With PBEsol (partly with r2SCAN force constants) + T-matrix and Boltzmann transport, we obtain for W on Si's site in 4H-SiC (P63mc) (4H polytype, quasi-cubic (k) Si site, neutral, 2 unpaired electrons, 1e20 defects/cm³, averaged over directions) (remark: the same calculation in r2SCAN missed its lab check; leaves out scattering by the defect's spin or reorientation; from a small supercell, whose images affect the defect strongly) a kL (T = 300 K, boundary scattering length 20 nm) of 25.0 W/(m K), a kL (T = 300 K, boundary scattering length 100 nm) of 52.4 W/(m K) and a kL (T = 300 K, boundary scattering length 1000 nm) of 79.1 W/(m K).

Calculations on In on C's site in C (Fd-3m) (charge +1, 2 unpaired electrons, no free-carrier scattering) with PBEsol (partly with r2SCAN force constants) + T-matrix and Boltzmann transport (remark: the same calculation in r2SCAN missed its lab check on dopants that give free carriers; leaves out scattering by the defect's spin or reorientation; rough, as its spin state depends on the k-points) yield a lattice thermal conductivity κL (300 K, 1e17 defects/cm³) of 2270 W/(m K), a κph (T = 300 K, n_def = 1 × 10¹⁸ cm⁻³) of 2020 W/(m K), a 300 K lattice thermal conductivity at a defect density of 1E19 cm-3 of 1210 W/(m K) and a phonon thermal conductivity at 300 K and a defect density of 1 × 10²⁰ cm⁻³ of 359 W/(m K).

With r2SCAN + T-matrix and Boltzmann transport, we obtain for a Pt atom occupying an Al lattice site (Pt_Al) in sapphire (Al2O3) ([defect] = 1×10²⁰ cm⁻³, q = +1, ignoring scattering from mobile carriers) (remark: this method missed its lab check on dopants that give free carriers; the defect's scattering is probably a little low) an in-plane (⊥ c) lattice thermal conductivity at 300 K of 25.4 W/(m K) and a c-axis lattice thermal conductivity κL at 300 K of 26.3 W/(m K).

Calculations on a Fe atom occupying an Al lattice site (Fe_Al) in wurtzite AlN (P63mc) (charge state +1, 4 unpaired electrons, free-carrier scattering neglected, defect concentration 1 × 10²⁰ cm⁻³, directionally averaged) with HSE06 (partly with r2SCAN force constants) + T-matrix and Boltzmann transport (remark: the same calculation in r2SCAN missed its lab check on dopants that give free carriers; leaves out scattering by the defect's spin or reorientation) yield a lattice thermal conductivity κL at 300 K in the mass-only approximation for defect scattering of 227 W/(m K).

Calculations on Zn on Si's site in beta-Si3N4 (P63/m) (charge -2, no free-carrier scattering, averaged over directions) with HSE06 (partly with r2SCAN force constants) + T-matrix and Boltzmann transport (remark: the same calculation in r2SCAN missed its lab check on dopants that give free carriers; the defect's scattering is probably a little low; may not be converged in the phonon mesh; this method makes the pure crystal's conductivity far too high) yield a lattice thermal conductivity κL (300 K, 1e17 defects/cm³) of 203 W/(m K), a κph (T = 300 K, n_def = 1 × 10¹⁸ cm⁻³) of 197 W/(m K), a 300 K lattice thermal conductivity at a defect density of 1E19 cm-3 of 156 W/(m K) and a phonon thermal conductivity at 300 K and a defect density of 1 × 10²⁰ cm⁻³ of 77.6 W/(m K).

With r2SCAN + T-matrix and Boltzmann transport, we obtain for a Nb atom occupying a Ga lattice site (Nb_Ga) in β-Ga2O3 (q = +2 defect on the Ga(oct) site, excl. free-carrier scattering, directional avg.) (remark: this method missed its lab check on dopants that give free carriers; the defect's scattering is probably a little low) a lattice thermal conductivity κL (300 K, 1e17 defects/cm³) of 18.7 W/(m K), a κph (T = 300 K, n_def = 1 × 10¹⁸ cm⁻³) of 18.7 W/(m K), a 300 K lattice thermal conductivity at a defect density of 1E19 cm-3 of 18.2 W/(m K), a phonon thermal conductivity at 300 K and a defect density of 1 × 10²⁰ cm⁻³ of 15.2 W/(m K) and a κ_lat(300 K) at a defect concentration of 1×10²¹ cm⁻³ of 8.55 W/(m K).

Calculations on a substitutional Zn atom (Zn_Si) in diamond cubic Si (Fd-3m) (uncharged, 2 unpaired e⁻) with HSE06 (partly with r2SCAN force constants) + T-matrix and Boltzmann transport (remark: the same calculation in r2SCAN missed its lab check; leaves out scattering by the defect's spin or reorientation; rough, as it's largely extrapolated to long waves; rough, as its electronic state depends on the k-points) yield a κ_lat(300 K) at a defect concentration of 1×10²¹ cm⁻³ of 26.2 W/(m K).

Calculations on a Sn atom occupying an Al lattice site (Sn_Al) in B3 AlP (defect charge +1, carrier-phonon scattering not included) with PBEsol (partly with r2SCAN force constants) + T-matrix and Boltzmann transport (remark: the same calculation in r2SCAN missed its lab check on dopants that give free carriers; the defect's scattering is probably a little low) yield a lattice thermal conductivity κL (300 K, 1e17 defects/cm³) of 82.2 W/(m K), a κph (T = 300 K, n_def = 1 × 10¹⁸ cm⁻³) of 78.9 W/(m K), a 300 K lattice thermal conductivity at a defect density of 1E19 cm-3 of 64.9 W/(m K), a phonon thermal conductivity at 300 K and a defect density of 1 × 10²⁰ cm⁻³ of 39.1 W/(m K) and a κ_lat(300 K) at a defect concentration of 1×10²¹ cm⁻³ of 14.5 W/(m K).

Calculations on a H atom occupying an O lattice site (H_O) in cubic MgO (Fm-3m) (defect charge +1, carrier-phonon scattering not included) with r2SCAN + T-matrix and Boltzmann transport (remark: this method missed its lab check on dopants that give free carriers; the defect's scattering is probably a little low) yield a lattice thermal conductivity κL (300 K, 1e17 defects/cm³) of 53.8 W/(m K), a κph (T = 300 K, n_def = 1 × 10¹⁸ cm⁻³) of 53.7 W/(m K), a 300 K lattice thermal conductivity at a defect density of 1E19 cm-3 of 53.2 W/(m K), a phonon thermal conductivity at 300 K and a defect density of 1 × 10²⁰ cm⁻³ of 48.6 W/(m K) and a κ_lat(300 K) at a defect concentration of 1×10²¹ cm⁻³ of 31.8 W/(m K).

Calculations on As on N's site in wurtzite GaN (P63mc) (neutral, averaged over directions) with r2SCAN + T-matrix and Boltzmann transport (remark: this method missed its lab check) yield a lattice thermal conductivity κL (300 K, 1e17 defects/cm³) of 240 W/(m K), a κph (T = 300 K, n_def = 1 × 10¹⁸ cm⁻³) of 236 W/(m K), a 300 K lattice thermal conductivity at a defect density of 1E19 cm-3 of 209 W/(m K), a phonon thermal conductivity at 300 K and a defect density of 1 × 10²⁰ cm⁻³ of 126 W/(m K) and a κ_lat(300 K) at a defect concentration of 1×10²¹ cm⁻³ of 49.5 W/(m K).

Calculations on an O atom occupying an As lattice site (O_As) in zinc-blende AlAs (F-43m) (charge state -1, off-center O, free-carrier scattering neglected, defect concentration 1×10²⁰ cm⁻³) with PBEsol (partly with r2SCAN force constants) + T-matrix and Boltzmann transport (remark: the same calculation in r2SCAN missed its lab check on dopants that give free carriers; the defect's scattering is probably a little low) yield a kL (T = 300 K, boundary scattering length 20 nm) of 5.50 W/(m K), a kL (T = 300 K, boundary scattering length 100 nm) of 10.3 W/(m K) and a kL (T = 300 K, boundary scattering length 1000 nm) of 17.8 W/(m K).

Calculations on an As atom occupying a Sn lattice site (As_Sn) in rutile SnO2 (direction-averaged, q = +1, n_def = 1e20 cm⁻³, carrier-phonon scattering not included) with r2SCAN + T-matrix and Boltzmann transport (remark: this method missed its lab check on dopants that give free carriers; the defect's scattering is probably a little low) yield a lattice thermal conductivity κL at 300 K including only the force-constant perturbation of the defect of 41.4 W/(m K).

Calculations on Li at an interstitial site (Li_i) in zinc-blende Ge0.5Si0.5 (ordered approximant, net defect charge +1 e, 1×10²⁶ defects/m³, e-ph scattering omitted) with HSE06 (partly with r2SCAN force constants) + T-matrix and Boltzmann transport (remark: the same calculation in r2SCAN missed its lab check on dopants that give free carriers; the real, disordered material conducts heat much less well) yield a kL (T = 300 K, boundary scattering length 20 nm) of 9.47 W/(m K), a kL (T = 300 K, boundary scattering length 100 nm) of 24.6 W/(m K) and a kL (T = 300 K, boundary scattering length 1000 nm) of 59.6 W/(m K).

With PBEsol (partly with r2SCAN force constants) + T-matrix and Boltzmann transport, we obtain for a Ta atom occupying a B lattice site (Ta_B) in zinc-blende BP (F-43m) (Ta relaxes away from the ideal site, net defect charge +2, phonon scattering by carriers not included) (remark: the same calculation in r2SCAN missed its lab check on dopants that give free carriers; from a small supercell, whose images affect the defect strongly) a lattice thermal conductivity κL (300 K, 1e17 defects/cm³) of 485 W/(m K), a κph (T = 300 K, n_def = 1 × 10¹⁸ cm⁻³) of 431 W/(m K), a 300 K lattice thermal conductivity at a defect density of 1E19 cm-3 of 276 W/(m K) and a phonon thermal conductivity at 300 K and a defect density of 1 × 10²⁰ cm⁻³ of 96.9 W/(m K).

With r2SCAN + T-matrix and Boltzmann transport, we obtain for an Au atom occupying an In lattice site (Au_In) in zinc-blende InP (F-43m) (neutral defect with 2 unpaired electrons, concentration 1 × 10²⁰ cm⁻³) (remark: this method missed its lab check; leaves out scattering by the defect's spin or reorientation; sensitive to a small gap between the defect's levels) a kL (T = 300 K, boundary scattering length 20 nm) of 3.22 W/(m K), a kL (T = 300 K, boundary scattering length 100 nm) of 5.81 W/(m K) and a kL (T = 300 K, boundary scattering length 1000 nm) of 8.39 W/(m K).

Calculations on H at an interstitial site (H_i) in cubic GaAs ([defect] = 1×10²⁰ cm⁻³, q = -1, ignoring scattering from mobile carriers) with HSE06 (partly with r2SCAN force constants) + T-matrix and Boltzmann transport (remark: the same calculation in r2SCAN missed its lab check on dopants that give free carriers; the defect's scattering is probably a little low; from a small supercell, whose images affect the defect strongly) yield a kL (T = 300 K, boundary scattering length 20 nm) of 5.74 W/(m K), a kL (T = 300 K, boundary scattering length 100 nm) of 10.6 W/(m K) and a kL (T = 300 K, boundary scattering length 1000 nm) of 17.5 W/(m K).

With r2SCAN + T-matrix and Boltzmann transport, we obtain for a H atom occupying an O lattice site (H_O) in c-In2O3 (defect charge +1, carrier-phonon scattering not included) (remark: this method missed its lab check on dopants that give free carriers; the defect's scattering is probably a little low; rough, as an atom is too loosely held to be harmonic) a lattice thermal conductivity κL (300 K, 1e17 defects/cm³) of 13.4 W/(m K), a κph (T = 300 K, n_def = 1 × 10¹⁸ cm⁻³) of 13.4 W/(m K), a 300 K lattice thermal conductivity at a defect density of 1E19 cm-3 of 12.9 W/(m K), a phonon thermal conductivity at 300 K and a defect density of 1 × 10²⁰ cm⁻³ of 10.1 W/(m K) and a κ_lat(300 K) at a defect concentration of 1×10²¹ cm⁻³ of 5.41 W/(m K).

With PBEsol (partly with r2SCAN force constants) + T-matrix and Boltzmann transport, we obtain for a Ti atom occupying an In lattice site (Ti_In) in ZB InAs ([defect] = 1×10²⁰ cm⁻³, q = +1, ignoring scattering from mobile carriers) (remark: the same calculation in r2SCAN missed its lab check on dopants that give free carriers; the host's gap nearly or wholly closes in this functional) a lattice thermal conductivity κL at 300 K in the mass-only approximation for defect scattering of 17.7 W/(m K).

Calculations on a Sn atom occupying a Zr lattice site (Sn_Zr) in baddeleyite (ZrO2) (isotropic average, with 1e20 neutral defects per cm³) with r2SCAN + T-matrix and Boltzmann transport (remark: this method missed its lab check; the host's anharmonic force constants fit less well than usual) yield a kL (T = 300 K, boundary scattering length 20 nm) of 4.94 W/(m K), a kL (T = 300 K, boundary scattering length 100 nm) of 7.07 W/(m K) and a kL (T = 300 K, boundary scattering length 1000 nm) of 9.12 W/(m K).

Calculations on a H atom occupying a N lattice site (H_N) in c-BN (charge state +1, 1 unpaired electron, free-carrier scattering neglected) with r2SCAN + T-matrix and Boltzmann transport (remark: this method missed its lab check on dopants that give free carriers; the defect's scattering is probably a little low; leaves out scattering by the defect's spin or reorientation) yield a lattice thermal conductivity κL (300 K, 1e17 defects/cm³) of 809 W/(m K), a κph (T = 300 K, n_def = 1 × 10¹⁸ cm⁻³) of 769 W/(m K), a 300 K lattice thermal conductivity at a defect density of 1E19 cm-3 of 587 W/(m K), a phonon thermal conductivity at 300 K and a defect density of 1 × 10²⁰ cm⁻³ of 262 W/(m K) and a κ_lat(300 K) at a defect concentration of 1×10²¹ cm⁻³ of 80.9 W/(m K).

Calculations on Mo on Ge's site in diamond-cubic Ge (Fd-3m) (neutral, 2 unpaired electrons, 1e20 defects/cm³) with PBEsol (partly with r2SCAN force constants) + T-matrix and Boltzmann transport (remark: the same calculation in r2SCAN missed its lab check; leaves out scattering by the defect's spin or reorientation; from a small supercell, whose images affect the defect strongly; the host's gap nearly or wholly closes in this functional) yield a lattice thermal conductivity κL at 300 K in the mass-only approximation for defect scattering of 48.3 W/(m K) and a lattice thermal conductivity κL at 300 K including only the force-constant perturbation of the defect of 31.7 W/(m K).

Calculations on a Na atom occupying an In lattice site (Na_In) in rhombohedral ZnInGaO4 (R3m) (ordered cell, q = -2, no phonon-electron scattering, isotropic average) with r2SCAN + T-matrix and Boltzmann transport (remark: this method missed its lab check on dopants that give free carriers; the defect's scattering is probably a little low; the change in the bonds probably reaches beyond the atoms calculated; the real, disordered material conducts heat much less well) yield a lattice thermal conductivity κL (300 K, 1e17 defects/cm³) of 24.8 W/(m K), a κph (T = 300 K, n_def = 1 × 10¹⁸ cm⁻³) of 24.7 W/(m K), a 300 K lattice thermal conductivity at a defect density of 1E19 cm-3 of 24.3 W/(m K), a phonon thermal conductivity at 300 K and a defect density of 1 × 10²⁰ cm⁻³ of 21.1 W/(m K) and a κ_lat(300 K) at a defect concentration of 1×10²¹ cm⁻³ of 12.1 W/(m K).

With PBEsol (partly with r2SCAN force constants) + T-matrix and Boltzmann transport, we obtain for a H atom occupying an O lattice site (H_O) in m-HfO2 (orientation average for 1×10²⁰ defects per cm³ of charge +1 on 3-coordinated O sites, excluding phonon scattering by free carriers) (remark: the same calculation in r2SCAN missed its lab check on dopants that give free carriers; the host's anharmonic force constants fit less well than usual) a lattice thermal conductivity κL at 300 K in the mass-only approximation for defect scattering of 13.1 W/(m K).